Crystal	Space group	Method	Formation energy [eV/atom]
Bi4O7	P-1, triclinic	HSE06	-1.01
MoW2O9	P-1, triclinic	r2SCAN+U	-2.07